{"compound": "a-Sn0.6Si0.4O2/4H-SiC interface", "method": "dielectric-dependent PBE0", "remark": "a learned potential made the glass", "theoretical insulator gap [eV]": 4.785}
{"compound": "InP(110) with an α-FeSi2 overlayer", "method": "r2SCAN with HSE06 band edges", "remark": "this method failed a lab check: a barrier's change between two contacts on one III–V crystal; this method failed a lab check: a barrier's change between two nitrides or other such compounds on Si or Ge", "electron barrier [eV]": 0.29, "hole barrier [eV]": 1.05}